According to r2SCAN+rVV10, HNMe2 adsorbed on Si(111), with one OH on each top Si atom (adsorbed without dissociation, 0.87/nm²) (remark: an idealized termination; some Bader basins are ill defined) has a sum of the net atomic Bader charges over the adsorbate of 0.11 e.
At the PBEsol ΔSCF on r2SCAN+rVV10 geometries level, a surface O atom (bonded to H and Si, and to Ni of the adsorbate; 0.3 Å below the adsorbate-free surface's top heavy atom) beside the adsorbed product of the step O-Ni(C5H5)* + H2S → O-Ni(SH)* + CpH (earlier: NiCp2 binds at O-H and loses Cp as CpH) on α-cristobalite SiO2(101) with 4.9 single silanols per nm² (coverage 0.61 per nm²) (remark: its lab check passed, but had no case like this; the product may have lower forms) shows an O 1s binding energy (referenced to the vacuum level of the adsorbate-free surface, calibrated to one measured line) of 539.64 eV and a ΔEB(O 1s) relative to the substrate line of 1.70 eV.
According to B3LYP-D4/C-PCM with no outer waters, [NbOBr(OH)2(H2O)2] in aqueous solution (singlet with a distorted octahedral ligand arrangement) has a bond length d(Nb-Br) of 2.672 Å, a bond length R(Nb–O_oxo) of 1.724 Å, a shortest Nb–O(hydroxide) distance of 1.925 Å, a max. niobium–hydroxide bond length r(Nb–OH) of 1.939 Å, a minimum Nb–O(H2O) bond distance of 2.281 Å and a length of the longest niobium–water bond of 2.427 Å.
At the DFT (PBEsol) level, the band of the bend of CH bonded to two C and Ru (mixed with the C-C stretch of CH bonded to two C and Ru; the highest in wavenumber of 6 such; 2 modes per cell) at the reacting site before the step C5H5* → C5H4* + H* (earlier: Cp is adsorbed alone) on Ru(0001) (clean) (A_cell = 1.0 nm²) (remark: such values missed their lab check in r2SCAN+rVV10) shows an intensity-weighted band center in the harmonic approximation of 1319 cm^-1.
According to r2SCAN+rVV10, Mg-substituted polar orthorhombic Hf0.5Zr0.5O2 with Mg on 3.12% of cation sites and 1.56% of the O sites vacant to compensate it (Zr16Hf15MgO63 SQS (one configuration), (001) film strained biaxially by +1%, collective polarization reversal, anions crossing the cation planes, Pbcm-mediated) has a mean anion–cation relative displacement of 0.715 Å and an effective charge of an anion over its travel of -2.03 e.
According to optB88-vdW//rev-vdW-DF2, Ir(CH2CHCHCH2)Cp adsorbed on Ir(100) (remark: the same calculation in rev-vdW-DF2 missed its lab check on binding energies) has a harmonic free energy of adsorption at 10 Pa and 200 °C of -0.15 eV, a harmonic free energy of adsorption at 10 Pa and 300 °C of 0.12 eV and a harmonic free energy of adsorption at 10 Pa and 400 °C of 0.38 eV.
According to r2SCAN+rVV10//rev-vdW-DF2, CH2C* → CHC* + H* on the Sc/Si-terminated ScSi(010) surface (lattice constants c < a < b) (remark: the same calculation in rev-vdW-DF2 missed its lab check) has an Ea from the adsorbed reactant of 0.98 eV.
According to hybrid DFT (HSE06), a S_O-F_O pair in monoclinic HfO2 in P21/c, No. 14 (charge 0, spin 1/2, on the O site with 3 Hf at a mean 2.08 Å and the O site with 3 Hf at a mean 2.08 Å, about C1 symmetry, nucleus: Hf with 6 O at 2.03 to 2.32 Å and 1 S at 2.40 Å, 4.45 Å from the atom with the most spin) (remark: hardly checked against measurements for such a metal; this charge is never the stable one; the orbital term is left out, and may be large; the isotropic part lacks core polarization) has a smallest-magnitude principal value of the ¹⁷⁷Hf hyperfine tensor of 10.4 MHz, a principal component of A(¹⁷⁷Hf) with the second-largest magnitude of 10.6 MHz and a ¹⁷⁷Hf HFC principal value Aii (greatest in magnitude) of 12.0 MHz.
According to PBEsol ΔSCF on r2SCAN+rVV10 geometries, an F atom (in F5Mo; bonded to Mo, and to In of the surface; F-Mo 1.95 Å, F-surface In 2.23 Å) of reacted MoF6 (split into F5MoO (with O from the slab, on In) and F (on In)) on In2O3(111) (bixbyite, fluorinated, bridging F at 3.4 nm⁻²) (adsorbate coverage of 0.56 per nm²) (remark: its lab check passed, but had no case like this; other products may be lower) has a F 1s binding energy (referenced to the vacuum level of the adsorbate-free surface, calibrated to one measured line) of 691.19 eV.
At the RPBE level, a regular Si-N bond near the interface of nitrided SiO2 on the polar faces of 4H-SiC (0.3 Å into the amorphous SiO2 from interface 1, the Si face, (0001), of 4H-SiC against nitrided SiO2, total charge 0, reaction: Si-N + NH3 → Si-NH2 + H-N) (remark: one path at one site in one model; not checked against measurements) shows an energy of reaction (final minus initial state) of 1.93 eV.
According to rev-vdW-DF2, Al(Me-amd)(CH3)2 adsorbed on Al/Cu-terminated θ-CuAl2(101) (Me-amd: N,N'-dimethylacetamidinate) (remark: this method missed its lab check) has a binding energy to the surface (negative if bound) of -1.37 eV and a formation energy taking Al(s), CH4(g), NH3(g) and H2(g) as the reference states of 3.22 eV.
At the LAK on r2SCAN geometries level, an In atom (with a share of the trapped electrons; neighbours O at 2.21, 2.22, 2.34 and 2.64 Å; nearest metal Ga at 3.09 Å; 1.89 Å from the defect) at an O vacancy (charge 0; the missing O was bonded to 2 In and 1 Zn; nearest metals In at 1.9 Å, Zn at 2.3 Å, Zn at 2.6 Å, In at 2.7 Å and Zn at 3.2 Å) in amorphous oxide with a metal composition of In:Ga:Zn = 2:1:2 (remark: such values missed their lab check, which had only other elements; a learned potential made the glass; it may ionize in a larger cell) shows a ¹¹⁵In nuclear quadrupole coupling constant (C_Q) of -201 MHz and an asymmetry parameter η of the electric field gradient tensor of 0.30.